TlBa7V16O40(SeO3)8 [Pm, no. 6] by r²SCAN -> magnetization M 0.00 μB per atom
Co2Ge3 [P-3m1] by r²SCAN (remark: the magnetic order is undecided) -> magnetization M 0.02 μB per atom
CsRb2As2Cl9 [P-3m1] by r2SCAN+rVV10 -> magnetization M 0.00 μB per atom
zinc thiogallate [Fd-3m, no. 227] by r²SCAN -> magnetization M 0.00 μB per atom
ordered TaCoGe0.5Si0.5 [I-42d, no. 122] by r²SCAN -> magnetization M 0.00 μB per atom
Ag15CuCd8Ge8Se32 [P1, no. 1] by HSEsol -> magnetization M 0.00 μB per atom
LiTlO2 [I41/amd, no. 141] by r2SCAN+rVV10 -> magnetization M 0.00 μB per atom
SrNi3In2 [P6/mmm, no. 191] by r²SCAN -> magnetization M 0.00 μB per atom